PBEsol on HSE06 geometries predicts that the N_{O}–Ca_{Hf} center in monoclinic hafnium dioxide (space group #14) (charge +1, spin 1, on the O site with 3 Hf at a mean 2.08 Å, about C1 symmetry, nucleus: Ca with 6 O at 2.14 to 2.43 Å and 1 N at 2.37 Å, part of the defect, 2.37 Å from the atom with the most spin) has a CQ(⁴³Ca) of -2.70 MHz and a spin density integrated over the atom's Voronoi cell of 0.027 electrons.
r2SCAN meta-GGA gives the 14 O atoms (those within 4 Å of the defect) at an O vacancy (charge +2; the missing O was bonded to 3 Ga; nearest metals Ga at 2.1 Å, Ga at 2.3 Å, Ga at 2.7 Å, Ga at 2.7 Å and Ga at 3.8 Å) in non-crystalline In-Ga oxide of metal composition In:Ga = 1:5 (remark: not checked against measurements; a learned potential made the glass; without the cell's charged background, about 0.2 eV higher per unit of positive charge) a mean initial-state chemical shift in O 1s binding energy with respect to the same sites in the defect-free host of 0.43 eV.
r2SCAN meta-GGA gives interstitial F at the metastable form of the coincidence interface of C54 TiSi2(001) with N-terminated wurtzite AlN(000-1) (one solute atom in 0.79 nm², cells matched 4:9 at the surfaces, in-plane twist 0.1°, AlN strains 2.5% and 1.9%, abc setting ordered shortest to longest) (remark: this method missed its lab check; an idealized interface, with no sites tried inside the AlN; the clean interface may be only metastable; a lower, rearranged form on a fracture surface isn't counted; the conductor would break within itself first; the fracture surfaces are metastable; includes a transfer of charge that parted faces wouldn't have) a ΔW_sep per solute atom (Rice-Wang), solute on the AlN fracture surface, negative for embrittlement of 1.74 eV and a W_sep(segregated) − W_sep(clean) per unit area, solute on the AlN fracture surface of 0.35 J/m².
rev-vdW-DF2 gives solid C3H9BF3P (SMILES C[P+](C)(C)[B-](F)(F)F) (molecular crystal, space group P21/m, 2 formula units per primitive cell) (remark: this method missed its lab check on differences between like compounds; melting and decomposition are ignored; this functional's sublimation energies depend on the pseudopotentials) a decimal logarithm of the saturated vapour pressure in Pa at 25 °C of -0.8, a decimal logarithm of the saturated vapour pressure in Pa at 50 °C of 0.5, a decimal logarithm of the saturated vapour pressure in Pa at 100 °C of 2.5, a decimal logarithm of the saturated vapour pressure in Pa at 150 °C of 4.0 and a sublimation point at 1 Torr of 364 K.